First-principles data

crystal & space group & case & method & remark & result \\
\hline
gaseous HCOCl & - & name: formyl chloride & r2SCAN-D4//ωB97X-D3(BJ) & - & adiabatic ionization potential 11.20 eV \\
pre-reactive complex for the protonolysis reaction Zn(C$_2$H$_5$)$_2$ + CH$_3$OH → Zn(C$_2$H$_5$)(CH$_3$O) + C$_2$H$_6$ in the gas phase & - & spin multiplicity 1 & ωB97X-D3(BJ) & - & entropy relative to the separated reactants at 298 K and 1 bar -149.0 J/(mol K); sum of Hirshfeld atomic charges Σq over the fragment from reactant 1 -0.12 e \\
SiH$_2$Cl$_2$* → SiH$_2$Cl* + Cl* on the Si-terminated CoSi$_2$(111) surface & - & - & rev-vdW-DF2 & not checked against measurements & ΔE$_{rxn}$ (species adsorbed separately) -0.74 eV \\
the CsCl-type NiAl(110) / 3.4 C atoms per nm² / CsCl-type NiAl(110) junction & - & listed from the bottom up, close-packed rows parallel & PBEsol + Landauer transport & the same calculation in r2SCAN missed its lab check on sharp joins of pure metals; an idealized interface & specific resistance 0.322 fΩ m²; mean electron reflectance 24.9 %; Landauer G/A 0.7741 ×10¹⁵ S/m² \\
Si-site-doped SiGe (F-43m) with 2.2×10²⁰ N atoms per cm³ (0.926% of that sublattice) & - & chemically ordered alloy, periodic neutral impurities, r2SCAN lattice of the undoped host, spin-orbit coupling neglected & r2SCAN meta-GGA & not checked against measurements & computed average energy above E$_v$ of the dopant-induced gap band in the majority-spin channel 0.39 eV; computed E$_{min}$ − E$_{VBM}$ for the majority-spin impurity band in the gap 0.21 eV; computed highest energy of the dopant-induced gap band in the majority spin channel with respect to the VBM 0.44 eV; proportion of majority-spin in-gap impurity band states occupied by electrons 76 %; in-gap IB weight on N (majority spin, ↑) 12 %; total projected weight on N's neighbors of the in-gap impurity states in the majority spin channel 34 % \\
SiH(NMe2)3 adsorbed on bare Ru(0001) & - & molecularly adsorbed at 0.99 per nm² & r2SCAN+rVV10 & at best metastable, as a reacted form is lower in r2SCAN+rVV10 & surface distortion energy 0.31 eV; E(adsorbate in adsorbed geometry) − E(relaxed free adsorbate) 2.03 eV; interaction term of the adsorption energy, with adsorbate and surface in their deformed geometries -4.45 eV; non-local van der Waals contribution to the adsorption energy -1.27 eV \\
alpha-quartz silicon(IV) oxide & P3$_2$21, no. 154 & B substitutional on Si paired with a Ge substitutional on Si, charge +1, spin 1, about C1 symmetry, nucleus: O with 1 B at 1.45 Å and 1 Si at 1.68 Å, 2.36 Å from the atom with the most spin & HSE06 hybrid DFT & HSE06, which gave the structure, may spread the hole too far & oxygen-17 hyperfine interaction tensor eigenvalue closest to zero 22.0 MHz; principal component of A(¹⁷O) with the second-largest magnitude 23.1 MHz; principal component of A(¹⁷O) with the largest absolute value -103 MHz; core-polarization contribution to the ¹⁷O isotropic hyperfine coupling constant 35.9 MHz \\
rhombohedral perovskite lanthanum aluminium oxide & - & La-site vacancy, most stable geometry for each charge state & DD-r2SCAN & rough, as the host's stress is far from linear; not checked against measurements & relaxation volume at charge -3, Fermi level at the top of the valence band 0.0 Å^3; defect relaxation volume in charge state -3 at E$_F$ = E$_{CBM}$ 4.0 Å^3; strain derivative of the defect formation energy, dE_f/dε, for biaxial tension in the (001) plane, q = -3, E$_F$ at the VBM 52 meV/%; strain derivative of the defect formation energy under uniaxial tension along [100], charge state -3, Fermi level at the VBM 12 meV/% \\